- a 2-atom W cluster on α-cristobalite SiO2(101) with 4.9 single silanols per nm², lowest form found, unreacted with the surface: rev-vdW-DF2 (remark: the same calculation in r2SCAN+rVV10 missed its lab check; rests on an intact structure that is metastable against reacting with the surface) cluster binding energy per atom vs. separated adatoms on the surface (positive = bound) 2.60 eV, single-atom removal energy, referenced to an isolated adatom on the surface 5.21 eV, formation energy per metal atom (reference: bulk metal) 5.53 eV, per-atom atomization energy of the supported cluster, to free atoms and the bare surface 3.20 eV
- a free-standing (201) film of 3 cation layers cut from antipolar orthorhombic (Pbca) ZrO2, indexed on a 10.1 × 5.3 × 5.1 Å cell, bare: HSE06 on r2SCAN+rVV10 geometries (remark: not checked against measurements; the film left that phase as it relaxed, and what it became depends on the search; the k-mesh can miss a band edge) ionization energy averaged over both surfaces 7.52 eV, average electron affinity (EA) of the top and bottom surfaces 2.20 eV, theoretical bandgap (counting any surface states) 5.3 eV
- C2H2* → CHC* + H* on the Si-terminated C54-TiSi2(111) surface: r2SCAN+rVV10//rev-vdW-DF2 (remark: not checked against measurements) reaction energy with each species adsorbed separately 0.71 eV
- reaction Rh(cod)Cp(g) + 13 O2(g) → Rh(s) + 13 CO2(g) + 17/2 H2(g), cod: 1,5-cyclooctadiene: r2SCAN+rVV10//rev-vdW-DF2 (remark: this method missed its lab check, putting depositions too far uphill) electronic contribution to the reaction energy -49.98 eV, free energy of reaction, ΔGr, at 200 °C and a partial pressure of 1 bar for each gas -55.36 eV, free energy of reaction, ΔGr, at 300 °C and a partial pressure of 1 bar for each gas -56.24 eV, free energy of reaction, ΔGr, at 400 °C and a partial pressure of 1 bar for each gas -57.14 eV